{"formula": "*SiHCH3 → *SiCH3 + *H on the Co/Si-terminated CoSi2(110) facet", "xc": "RPBE//rev-vdW-DF2", "energy barrier for the surface reaction from the adsorbed initial state [eV]": 0.09}
{"formula": "gaseous Zn(NEt2)", "case": "name: (diethylamido)zinc", "xc": "binary-encounter-Bethe (BEB) theory on Hartree-Fock orbitals with an ωB97M-V threshold", "remark": "not checked against measurements", "Maxwellian electron-impact ionization rate coefficient at T_e = 2 eV [m³/s]": 8.3e-16, "Maxwellian electron-impact ionization rate coefficient at T_e = 3 eV [m³/s]": 4.7e-15, "Maxwellian electron-impact ionization rate coefficient at T_e = 5 eV [m³/s]": 2.5e-14, "Maxwellian electron-impact ionization rate coefficient at T_e = 10 eV [m³/s]": 1.2e-13}
{"formula": "In3MgSr", "sg": "I-4m2, No. 119", "case": "r2SCAN structure", "xc": "r2SCAN + spin-orbit coupling + Boltzmann transport with a constant relaxation time", "remark": "the same calculation in r2SCAN missed its lab check on Hall coefficients for a constant mean free path; so anisotropic that a polycrystal's value can lie far from the mean", "ordinary R_H at 295 K (H ∥ a, low-field limit, negative if electron-like) [×10⁻¹⁰ m³/C]": 0.853, "ordinary Hall resistivity per unit field ρ_H/B at 295 K for weak B along c (negative for electron-like conduction) [×10⁻¹⁰ m³/C]": -0.471, "directional mean of the ordinary Hall coefficient for ω_cτ ≪ 1 at 295 K (R_H < 0 for electrons) [×10⁻¹⁰ m³/C]": 0.411}
{"formula": "clean C54-TiSi2(001)", "case": "reaction HfCl4 → HfCl3* + Cl* at a full inhibitor layer of (dimethylamino)trimethylsilane (bound by SiMe3(NMe2) → SiC3H9* + C2H6N*; 1.3 per nm²), 1.57 nm² cell", "xc": "rev-vdW-DF2//r2SCAN+rVV10", "remark": "not checked against measurements; the inhibitors move aside, over an unknown barrier; the slab has a lower form; the top may be a constrained point on the way into the layer", "E_TS relative to the separated reactants [eV]": -0.32, "change in transition-state energy on inhibition, inhibited minus uninhibited, most favourable site on each surface [eV]": 2.90}
{"formula": "SnNi2Lu6", "sg": "Immm, No. 71", "case": "r2SCAN structure, axes a < b < c", "xc": "LAK", "average carrier speed at the Fermi level [×10⁵ m/s]": 2.06}
{"formula": "bare TiN(100)", "case": "reaction WF6 → WF5* + F*, 1.16 nm² cell, gas at 10 Pa", "xc": "transition-state theory on optB88-vdW//r2SCAN+rVV10", "remark": "r2SCAN+rVV10 missed its lab check on sticking probabilities; the path was followed in a higher electronic state", "Arrhenius E_a of the reaction from the adsorbed state at 250 °C [eV]": 0.53, "log10(k/s⁻¹) from the adsorbed state at 250 °C": 8.0, "lg(k_rev/s⁻¹), T = 250 °C": -4.7, "log10 γ (γ = reaction probability per collision) at 250 °C": 0.0}
{"formula": "adsorbate-free Ru (0001) facet", "case": "surface Ru atom (bonded to 9 Ru, and to N of the adsorbate; 0.1 Å above the adsorbate-free surface's top heavy atom) beside intact adsorbed SiMe3(NMe2), coverage 0.99 per nm²", "xc": "RPBE ΔSCF on r2SCAN+rVV10 geometries", "remark": "its lab check passed, but had no case like this", "binding energy of the Ru 3d5/2 photoemission line (zero at the Fermi level, calibrated using one measured line) [eV]": 279.75, "ruthenium 3d5/2 core-electron binding energy shift (ΔCEBE) from the same level in the substrate [eV]": -0.24}
{"formula": "interstitial C at the asymmetric 35.4° grain boundary (1 -4 1)/(-11 -4 5) (Σ27) in bcc W", "case": "site ranked 41 of 77 from the most stable by a learned potential, 0.78 solute atoms per nm²", "xc": "r2SCAN", "nearest-neighbour C–W spacing (minimum) [Å]": 2.06, "Q_Bader of solute C [e]": -1.64, "Voronoi polyhedron volume of the C impurity [Å^3]": 10.2}